Calculated properties

r²SCAN+SOC + Boltzmann transport gives LaCu2Si2 (I4/mmm) (remark: the same calculation in r2SCAN missed its lab check) a phonon-limited electrical resistivity along a at 295 K of 13.1 uOhm cm, a c-axis phonon-limited resistivity at 295 K of 12.3 uOhm cm and a phonon-limited electrical resistivity at 295 K, averaged over directions of 12.8 uOhm cm.
r²SCAN+SOC + Boltzmann transport gives CaNiIn4 (Cmcm) (remark: the same calculation in r2SCAN missed its lab check) a phonon-limited electrical resistivity along a at 295 K of 9.85 uOhm cm, a b-axis phonon-limited resistivity at 295 K of 21.8 uOhm cm, a c-axis phonon-limited resistivity at 295 K of 16.0 uOhm cm and a phonon-limited electrical resistivity at 295 K, averaged over directions of 14.3 uOhm cm.
PBEsol + Boltzmann transport gives CaAg2 (Imma) (remark: the same calculation in r2SCAN missed its lab check) a phonon-limited electrical resistivity along a at 295 K of 5.43 uOhm cm, a b-axis phonon-limited resistivity at 295 K of 10.0 uOhm cm, a c-axis phonon-limited resistivity at 295 K of 7.79 uOhm cm and a phonon-limited electrical resistivity at 295 K, averaged over directions of 7.28 uOhm cm.
RPBE + Boltzmann transport predicts that Ni2ZrAl (Fm-3m) (remark: the same calculation in r2SCAN missed its lab check; the lattice has imaginary phonons at 295 K in one or more functionals) has a phonon-limited electrical resistivity at 295 K of 59.3 uOhm cm.